Simulation summary

CsRbLa2O4 [P-6m2], (11-20) surface, 3.7 Å film | HSE06 | ionisation energy: 3.76 eV
Ca4N2ClI [R-3m], (11-20) surface, 9.2 Å film | r2SCAN+SOC (remark: doubtful: it includes the strain energy of another functional's geometry) | surface energy: 0.83 J m⁻²